Calculations on Bi on In's site in zinc-blende InP [F-43m] (in its lowest form at each charge) with r2SCAN meta-GGA yield an elastic dipole P at charge +1, Fermi level at the valence band maximum, with P<sub>ij</sub> = P δ<sub>ij</sub> (positive for expansion of the host) of 5.8 eV. With DD-r2SCAN, we obtain for Re<sub>Si</sub> in zinc-blende SiGe [F-43m] (ordered alloy, lowest-energy configuration for each charge state) (remark: not checked against measurements) an elastic dipole P at charge -1, Fermi level at the valence band maximum, with P<sub>ij</sub> = P δ<sub>ij</sub> (positive for expansion of the host) of 1.6 eV. With DD-r2SCAN, we obtain for Ag<sub>Zn</sub> in sphalerite zinc selenide (ground-state structure at each charge state q) (remark: not checked against measurements) an elastic dipole P at charge -1, Fermi level at the valence band maximum, with P<sub>ij</sub> = P δ<sub>ij</sub> (positive for expansion of the host) of 3.0 eV. Calculations on Nb on Ta's site in rock-salt TaC [Fm-3m] with GGA-PBEsol (remark: not checked against measurements) yield an isotropic elastic dipole (positive for lattice expansion) of 0.4 eV. Calculations on Nb on Ge's site in diamond-cubic Ge [Fd-3m] (in its lowest form at each charge) with HSE06 hybrid DFT yield an elastic dipole P at charge -1, Fermi level at the valence band maximum, with P<sub>ij</sub> = P δ<sub>ij</sub> (positive for expansion of the host) of 4.8 eV. With r2SCAN meta-GGA, we obtain for Sb<sub>B</sub> in cubic boron arsenide (ground-state structure at each charge state q) (remark: not checked against measurements) an elastic dipole P at charge +2, Fermi level at the valence band maximum, with P<sub>ij</sub> = P δ<sub>ij</sub> (positive for expansion of the host) of 22.9 eV. Calculations on Ti<sub>B</sub> in cubic boron nitride (ground-state structure at each charge state q) with DD-r2SCAN (remark: not checked against measurements) yield an elastic dipole P at charge -1, Fermi level at the valence band maximum, with P<sub>ij</sub> = P δ<sub>ij</sub> (positive for expansion of the host) of 34.4 eV. Calculations on Ga<sub>i</sub> in zinc-blende gallium arsenide [F-43m] (ground-state structure at each charge state q) with DD-r2SCAN yield an elastic dipole P at charge +1, Fermi level at the valence band maximum, with P<sub>ij</sub> = P δ<sub>ij</sub> (positive for expansion of the host) of 9.6 eV. Calculations on Sn<sub>Zn</sub> in cubic zinc telluride [F-43m] (ground-state structure at each charge state q) with r2SCAN meta-GGA (remark: not checked against measurements) yield an elastic dipole P at charge +1, Fermi level at the valence band maximum, with P<sub>ij</sub> = P δ<sub>ij</sub> (positive for expansion of the host) of 8.2 eV.